[optB88-vdW//rev-vdW-DF2] the reaction Rh(CH2CHCHCH2)(Cp)* → Rh(cyclo[CCHCHCHCH])(CH2CHCHCH2)* + H* on Rh(111) precovered with 1.9 (Cp) per nm², 1.57 nm² cell (remark: the same calculation in rev-vdW-DF2 missed its lab check on clean surfaces' barriers; an adsorbate's ring lies on the surface, and has nearly left its metal; an adsorbed state may be short-lived): activation energy (Ea) relative to the adsorbed reactant state = 0.60 eV
[RPBE//rev-vdW-DF2] reaction MoO2(acac)2* → MoO(acac)2* + O* on Mo(110) precovered with 9.1 NH per nm², 1.75 nm² cell, acac: acetylacetonate (remark: the layer rearranges into a higher form than its reference, and a lower one may exist; the layer has a lower arrangement that the search missed; the barrier may be too high, as the path starts above the reactants' lowest state): activation energy (Ea) relative to the adsorbed reactant state = 2.38 eV
[rev-vdW-DF2] RuOF4* dissociation to RuOF3* + F* on Zn/Ru(0001) with 15.7 Zn atoms/nm², 1.02 nm² of surface per periodic cell (remark: this method missed its lab check on clean surfaces' barriers; an adsorbed state may be short-lived; the barrier may be far too high, as the path may not begin at the reactant's lowest pose): activation energy (Ea) relative to the adsorbed reactant state = 0.44 eV
[r²SCAN+rVV10//rev-vdW-DF2] surface reaction cyclo[CH(O)CHCH2CH2CHCH](ads) → chd(ads) + O(ads) on Ir(100), chd: 1,3-cyclohexadiene (remark: the same calculation in rev-vdW-DF2 missed its lab check): activation energy (Ea) relative to the adsorbed reactant state = 1.03 eV